r2SCAN+rVV10 predicts that Cu3LaTe3 (space group No. 148) has a La-site Vzz of -0.128 ×10²¹ V/m², a La quadrupolar asymmetry parameter ηQ of 0.00, a La quadrupolar coupling magnitude of 0.638 MHz, a maximum lanthanum nuclear quadrupole resonance (NQR) frequency of 0.137 MHz, a Cu-site Vzz of -0.85 ×10²¹ V/m² and a Cu quadrupolar asymmetry parameter ηQ of 0.25.